When CaVF6 (space group Fm-3m) (element: K) is calculated with r2SCAN+U, the average K binding energy at interstitial sites is 3.79 eV per atom, the average K intercalation voltage is 3.79 V, the volume expansion upon K insertion is 5.8 %, the E_hull of the K-filled phase (that phase excluded from the hull) is 39 meV per atom and the magnitude of the volume change per added K atom is 8.0 Å3.